Simulation summary

Task: estimate the r2SCAN result for an In atom (bonded to 5 O and 1 H; to 6 O without the defect; 1.83 Å from the defect) at interstitial H (charge -1; as H on metal; nearest metals Zn at 1.6 Å, In at 1.8 Å, Zn at 3.0 Å, Ga at 3.2 Å and In at 3.3 Å) in InGaZnO4 quenched into the amorphous state at 270 K ps⁻¹ (remark: not checked against measurements; a learned potential made the glass; usually not the lowest form at this charge; includes a lasting rearrangement of the glass; without the cell's charged background, about 0.2 eV higher per unit of positive charge; with the core hole its sign may differ).
Answer: initial-state In 1s binding-energy shift (relative to its element's mean in the defect-free film) 0.06 eV and initial-state In 1s binding-energy shift (relative to the same atom without the defect) 0.17 eV